Computed values

| Compound | System | Theory | Result |
|---|---|---|---|
| 1st TS of Ge-Si scission in SiGe wet etching (etchant HF, water solvent, cluster model Ge(SiH3)(OH)2-SiH3) | 2 further explicit waters, etchant at 1 mol/L, direct path with no adduct; at this point: Ge-F forms, Ge-Si breaks and 2 H transfers | ωB97M-V/SMD//B3LYP-D4 | Ge-Si Wiberg bond order (bond to the leaving group) 0.07; intrinsic atomic orbital (IAO) charge on the Ge center 1.34 e; intrinsic atomic orbital (IAO) charge of the departing silicon -0.27 e; Wiberg bond order of the Ge–F bond being formed 0.57 |
| the second transition state in the aqueous oxidation of the Ge-Si bond of Ge(SiH3)2(OH)-SiH3 (a cluster model of SiGe) by H2O2 with NH3 | 3 further explicit waters, etchant at 1 mol/L, its parts already together, multistep oxidation; at this point: Ge-O forms, Ge-Si breaks and O-O breaks | ωB97M-V/SMD//B3LYP-D4 | Ge-Si Wiberg bond order (bond to the leaving group) 0.50; intrinsic atomic orbital (IAO) charge on the Ge center 0.17 e; intrinsic atomic orbital (IAO) charge of the departing silicon 0.80 e; Wiberg bond order of the Ge–O bond being formed 0.12 |